formula; space group; functional; result
AgSb; C2/m; r²SCAN; DOS at the Fermi level 0.28 per eV per atom
ScWRu₂; P4/mmm; r²SCAN; average interband ε₂ between 800 and 2500 nm 30
ordered Rb₀.₅K₁.₅OsO₃; P-3; r²SCAN; "rubidium 4p occupation number per atom 6.0; band center ε_4p − E_VBM of occupied Rb states -10.74 eV; potassium 3p occupation number per atom 6.0; band center ε_3p − E_VBM of occupied K states -13.75 eV; osmium 5d occupation number per atom 5.6; band center ε_5d − E_VBM of occupied Os states -3.73 eV"
Ti₅Ta₅Mo₂; C2/m; r²SCAN; stiffness coefficient c46 3.9 GPa